DFT results

According to hybrid DFT (HSE06), a sheet of TiSe2 (two layers, parallel, Se over Se) has an E_vac − E_VBM of 6.49 eV.
According to DFT-PBE, TiTaSi4 (F222) has a lattice parameter a of 4.817 Å, a unit-cell parameter b of 8.339 Å, a unit cell dimension c of 8.620 Å, a crystal density of 6.543 g/cm³, a mean nearest-neighbour (NN) spacing of 2.547 Å and a Ti–neighbour distance averaged over the 14 closest atoms of 2.852 Å.